Formula  Space group  System  measured  Method  Remark  Result
C38H22  P2_1/c  under 2 GPa pressure  -  r2SCAN+D4  -  calculated smallest direct gap 1.429 eV
Hg3SSe2  P3m1  uniaxial strain ε = -1% along [0001]  -  Stillinger-Weber (force field)  -  average volume per atom 27.0 Å³/atom
ordered PtSe0.125S0.875  P1  uniaxial strain ε = +1.6% along [010]  -  DFT-PBEsol  -  energy difference ΔE with respect to the unstrained lattice 1.644 meV per atom; uniaxial stress (+ tensile, − compressive) 1.969 GPa
Co3Nb  R-3m  -  Co3Nb (phase not stated): formation enthalpy -14.1 kcal/mol, or -0.153 eV/atom (298 K)  BEEF-vdW  doubtful: it includes the strain energy of another functional's geometry  heat of formation -0.14 eV per atom